Simulation summary

CuNiY (Pmma) / DFT (r2SCAN) / B0 96 GPa
GaCsH4 (Pnma) / DFT (r2SCAN) / n-type DOS effective mass 0.80 mₑ / effective density of states at the conduction band edge at room temperature 1.8e+19 cm⁻³ / energy separation to the next conduction band 0.31 eV / valence-band hole effective mass 3.9 mₑ / valence-band density-of-states effective mass 5.3 mₑ / effective density of states in the valence band at room temperature 3e+20 cm⁻³
FrRbTl2Cl8 (I-4) / r²SCAN+rVV10 / V/N 34 Å³ per atom
YCsP4O12 (P21/c) / DFT (r2SCAN) / principal EFG component Vzz at the Cs site -6.51 ×10²¹ V/m² / (Vxx − Vyy)/Vzz at the Cs site 0.34 / Cs quadrupolar coupling constant CQ (absolute value) 0.540 MHz / highest pure quadrupole resonance frequency of cesium 0.114 MHz / principal EFG component Vzz at the Y site 5.54 ×10²¹ V/m² / (Vxx − Vyy)/Vzz at the Y site 0.84